First-principles data

the aqueous oxidation of the Si-H bond of Si(SiH3)(OH)2-H (a cluster model of silicon) by H2O2 with F⁻, 3 further explicit waters, etchant at 1 mol/L, its parts already together, multistep oxidation by ωB97M-V/SMD//B3LYP-D4 (remark: this method missed its lab check) → electronic energy of the reactant complex relative to the separated reactants -54.8 kJ/mol, electronic energy of the first transition state relative to the separated reactants (Si-O forms and 2 H transfers) 50.5 kJ/mol, electronic energy of the intermediate relative to the separated reactants (adduct) -18.5 kJ/mol, electronic energy of the product complex relative to the separated reactants -505.3 kJ/mol
clean W(110) surface, one impact of a neutral 75 eV Ar atom, perpendicular impact, aimed 0.87 Å laterally from a surface W at the very top and 0.84 Å from a deeper W 2.1 Å beneath the top, 0 K slab, at the instant of greatest force on the projectile by PBEsol on r2SCAN geometries (remark: not checked against measurements; one trajectory, not a mean) → potential energy (relative to the slab at rest and the projectile far away) 38.62 eV
gaseous AlC7H16N in the saturated vapor over solid Al2(C5H10N)2(Me)4 (C5H10N has SMILES [NH-]C1CCCC1), molecular crystal, space group P41212, 4 formula units per primitive cell by rev-vdW-DF2 (remark: this method missed its lab check on differences between like compounds; melting and decomposition are ignored; this method overstates metal-organics' vapor pressures, on average over tenfold; this functional's sublimation energies depend on the pseudopotentials) → mole fraction (at the temperature where the vapor pressure is 1 Torr) 3.3e-07
TiN(111) with a full monolayer of NH in the next-layer N positions, reaction N-H* + BCl3 → N-BCl2* + HCl (first ligand exchange), surface cell area 0.93 nm² by r2SCAN+rVV10 → zero-point correction to the activation barrier (from the adsorbed state) -0.16 eV, zero-point correction to the transition-state energy (relative to the separated reactants) -0.02 eV, zero-point correction to the reaction energy (from the separated reactants to the separated products) -0.09 eV
4H-SiC [P63mc], F on C's site next to a vacancy of C, on the quasi-cubic site of C and the quasi-cubic site of C, net spin 1 μB at charge 0 and 0 μB at charge -1 by DFT-HSE06 → transition level above valence band (0/-1) 2.20 eV, transition level below conduction band (0/-1) 0.94 eV
reaction Ru(EtCp)2* → Ru(cyclo[C(CH2CH3)CCHCHCH])(EtCp)* + H* on Ru(10-15) precovered with 1.2 (EtCp) per nm², 1.69 nm² surface supercell by harmonic transition-state theory on RPBE//rev-vdW-DF2 (remark: an adsorbate's ring lies on the surface, and has nearly left its metal; an adsorbed state may be short-lived; may be too fast, as any rise to the separated fragments isn't counted; the reactant is unbound in this method, so this means little) → log10 of the forward rate constant in s⁻¹ (200 °C) 5.1, log10 of the forward rate constant in s⁻¹ (300 °C) 6.4, log10 of the forward rate constant in s⁻¹ (400 °C) 7.4
cleavage of the Ge–Ge bond in Ge(GeH3)(OH)2-GeH3 (Ge cluster model) by HF in aqueous solution, 1 further explicit water, etchant at 1 mol/L, an alternative to the lowest path found, direct path with no adduct by ωB97M-V/C-PCM//B3LYP-D4 (remark: this method missed its lab check; ωB97M-V's barriers for Ge and SiGe are far above those from measured etch rates) → Gibbs energy barrier at 25 °C (largest rise from the reactants or any minimum reached first) 202.4 kJ/mol
bilayer of SnSSe (S-Sn-Se from the bottom) on SnSSe (Se-Sn-S from the bottom) midway between AcB CaB and AcB AbC stacking, stacking order: bottom → top, anions: uppercase by HSE06-D3(BJ) on r2SCAN+rVV10 geometries (remark: not checked against measurements; sensitive to the layer spacing, which this method didn't relax) → energy relative to AcB CaB stacking 29.13 meV per unit cell
gaseous Rh(C2H5)Cl3I by ωB97M-V//ωB97X-D3(BJ) (remark: a species has a lower, rearranged form) → ground-state spin multiplicity 3
a-InGaZnO (In:Ga:Zn = 5:1:3), O atom (bonded to 3 In; 3.19 Å from the defect) at an O vacancy (charge 0; the missing O was bonded to 4 In; nearest metals In at 1.8 Å, In at 1.9 Å, In at 1.9 Å, In at 3.6 Å and In at 3.7 Å) by HSE06 on r2SCAN geometries (remark: such values missed their lab check; a learned potential made the glass) → quadrupole coupling C_Q of ¹⁷O 5.47 MHz
one H atom filling a single Si vacancy 3.3 Å beneath the Ni/Si-terminated (010) facet of NiSi, b<a<c, H to one side of the vacancy, vacancy creation included by RPBE on rescaled rev-vdW-DF2 geometries (remark: the same calculation in rev-vdW-DF2 missed its lab check on pure metals) → substitution energy (H taken from gaseous ½ H2, Si returned to solid Si) 1.60 eV, segregation energy (from the like site 5.0 Å deep, negative if this site is favored) 0.07 eV
diamond-cubic germanium [Fd-3m, no. 227], complex of a gallium substitutional and a nitrogen substitutional, at the measured lattice, charge -1, spin 1/2, about C3v symmetry, nucleus: N with 3 Ge at 2.08 Å and 1 Ga at 2.14 Å, part of the defect, 2.08 Å from the atom with the most spin by DFT-HSE06 (remark: the cell is far too small for this state; sensitive to the k-mesh) → isotropic ¹⁴N hyperfine coupling a 153 MHz, axial ¹⁴N hyperfine coupling b (A∥ = a + 2b) 1.28 MHz, quadrupole coupling eQVzz/h of ¹⁴N -1.37 MHz, field-gradient asymmetry η 0.00, net spin on the atom (in its Voronoi cell) 0.066 electrons, net s spin on the atom (in its PAW sphere) 0.046 electrons
α-cristobalite SiO2(101) terminated by 4.9 non-geminal single silanol groups per nm², reaction Cr(CO)6 → Cr(CO)5* + CO (neutral ligand's displacement), surface cell area 1.63 nm² by transition-state theory on ωB97M-V//r2SCAN+rVV10 (remark: not checked against measurements) → log10 of the rate constant of crossing the barrier in s⁻¹ (from the adsorbed state, 300 °C) 1.0, log10 of the rate constant of crossing the barrier in s⁻¹ (from the adsorbed state, 400 °C) 2.9
amorphous In-Ga-Zn oxide (In:Ga:Zn = 1:1:4), Zn atom (bonded to 4 O; 3.13 Å from the defect) at an O vacancy holding one H (charge +1; as H on metal; the missing O was bonded to 2 Ga and 2 Zn; nearest metals Ga at 1.8 Å, Ga at 1.9 Å, Zn at 2.5 Å, Zn at 2.7 Å and Zn at 3.3 Å) by HSE06 on r2SCAN geometries (remark: such values missed their lab check; a learned potential made the glass; includes a lasting rearrangement of the glass; the sign means little, as η is near 1) → quadrupole coupling C_Q of ⁶⁷Zn 22.5 MHz
substitutional Si on the Ta site in amorphous Ta39Al14N47, unweighted average over sites by RPBE on r2SCAN geometries (remark: not checked against measurements; a learned potential made the glass) → substitution energy (against bulk Si and bulk Ta) 1.82 eV
B substituting for Si at the metastable form of the coincidence interface of C54 TiSi2(001) with N-terminated TiN(111), one solute atom per 1.38 nm², matched at 7:19 surface cells, rotated by 4.2°, TiN strained by -3.1% and -3.6%, with a the shortest axis and c the longest by RPBE (remark: the same calculation in r2SCAN missed its lab check; an idealized interface, with no sites tried inside the TiN; the clean interface may be only metastable; the fracture surfaces are metastable; may depend strongly on the coverage; the conductor would break within itself first) → Rice-Wang change in the work of separation per solute atom (negative if embrittling) (solute on the TiSi2 fracture surface) -0.48 eV
elementary step CH3CH2OH* → CH3CH2O* + H* on EtCp-covered Ir(111) (1.9 EtCp nm⁻²), 1.61 nm² surface supercell by r2SCAN+rVV10//rev-vdW-DF2 (remark: the same calculation in rev-vdW-DF2 missed its lab check on clean surfaces' barriers; any barrier to entering the layer is left out) → energy of the transition state relative to the gas-phase reactant -0.08 eV
the gas-phase dissociative electron attachment e⁻ + CoH(cod) → Co(cod) + H⁻, cod: 1,5-cyclooctadiene by B2GP-PLYP-D3(BJ)//ωB97X-D3(BJ) (remark: not checked against measurements; a ground state's spin is unsure; spin-contaminated; an electronic state is unsure) → thermochemical threshold energy at 0 K 1.95 eV
elementary step NH2(ads) + O(ads) → NH(ads) + OH(ads) on tetragonal MoSi2(110) (Mo/Si termination) by r2SCAN+rVV10//rev-vdW-DF2 (remark: not checked against measurements) → reaction energy (each species adsorbed separately) 0.07 eV
antiparallel bilayer of GaSe-type InTe in AbbA AccA stacking, stacking order: bottom → top, anions: uppercase by HSE06-D3(BJ) on r2SCAN+rVV10 geometries (remark: not checked against measurements; sensitive to the layer spacing, which this method didn't relax) → energy relative to AbbA BaaB stacking 166.55 meV per unit cell
β-phase Si3N4 (10-10) surface with areal densities of 4.5 NH2/nm² and 4.5 NH/nm², band of the antisymmetric N-C stretch of CH3 bonded to N (3 modes per cell) at the reacting site after the step N-H* + Hf(NMe2)4 → N-Hf(NMe2)3* + HNMe2, 1.3 nm² supercell by r2SCAN+rVV10 (remark: such values missed their lab check in r2SCAN+rVV10; the product may have lower forms) → harmonic wavenumber (intensity-weighted mean) 1175 cm-1, harmonic wavenumber with D in place of H 1170 cm-1
amorphous ternary oxide containing gallium and zinc in a mole ratio of 2 to 1, Ga atom (neighbours O at 1.81, 1.88, 1.88 and 1.89 Å; nearest metal Ga at 2.88 Å; 2.05 Å from the defect) at an O vacancy (charge +1; the missing O was bonded to 2 Ga and 2 Zn; nearest metals Zn at 1.8 Å, Zn at 1.8 Å, Ga at 2.1 Å, Ga at 2.4 Å and Ga at 3.5 Å) by LAK on r2SCAN geometries (remark: not checked against measurements; a learned potential made the glass; the isotropic part lacks core polarization; this form is never the stable one in HSE06) → isotropic ⁶⁹Ga hyperfine coupling 35.0 MHz, principal ⁶⁹Ga hyperfine value (smallest in size) 30.5 MHz, principal ⁶⁹Ga hyperfine value (middle in size) 31.6 MHz, principal ⁶⁹Ga hyperfine value (largest in size) 42.8 MHz
Si3Ge (P-4m2) with B on 0.521% of the Si sites (1.9×10²⁰ cm⁻³), ordered alloy, periodic array of neutral dopants, site beside 4 Si, at the undoped r2SCAN lattice, site symmetry -42m by DFT-r2SCAN (remark: not checked against measurements; another form is close in energy, and other methods may prefer it) → linear lattice strain per dopant density -6.22 Å³, calculated change in the band gap from the dopants' lattice strain alone -0.009 eV
ordered Hf0.5Zr0.5O2 [Pc, no. 7], complex of a substitutional carbon impurity at the oxygen site and a substitutional carbon impurity at the oxygen site, polar orthorhombic phase, Hf and Zr in alternate (001) planes, charge -1, spin 1/2, on the O site with 2 Hf and 2 Zr at a mean 2.19 Å and the O site with 2 Hf and 2 Zr at a mean 2.19 Å, about C1 symmetry, nucleus: C with 1 C at 1.46 Å, 2 Zr at 2.16 to 2.17 Å and 2 Hf at 2.33 to 2.48 Å, part of the defect, 1.46 Å from the atom with the most spin by DD-PBE0 on HSE06 geometries (remark: this charge is never the stable one) → isotropic ¹³C hyperfine coupling a -2.40 MHz, axial ¹³C hyperfine coupling b (A∥ = a + 2b) 17.2 MHz, net spin on the atom (in its Voronoi cell) 0.206 electrons